DFT results

When orthorhombic CaSnBi₂O₈ [Cmmm] is calculated with mBEEF, the calculated electronic band gap is 0.00 eV.